First-principles data

compound & symmetry & system & theory & remark & highest zone-center phonon [cm⁻¹] \\
\hline
intermetallic Ag$_3$Al$_5$ & P2/m & - & EAM (force field) & doubtful: it relaxed to a cell whose proportions differ from the given one's by over 8%; without LO-TO splitting & 274 \\
Pb2AsI & R-3m & - & r2SCAN & without LO-TO splitting & 137 \\
SnGe5Pb2 & R3m & - & PBEsol & without LO-TO splitting & 283 \\
gallium vanadium oxide (GaVO$_4$) & Fd-3m & - & PET-MAD-S 1.6 (machine-learned potential) & without LO-TO splitting & 988 \\
Sc2Ir & I4/mmm & - & PBEsol & without LO-TO splitting & 271 \\
sodium lead tin chloride (Na$_2$PbSnCl$_6$) & R3 & - & PBEsol+D3 & without LO-TO splitting & 231 \\
intermetallic Sc$_3$Ag$_2$Zn & P4/mmm & - & PBEsol & without LO-TO splitting & 209 \\
magnesium scandium silicide (MgScSi$_2$) & P4/mmm & with the lattice vectors of MgScGe$_2$ & HISS & without LO-TO splitting & 284 \\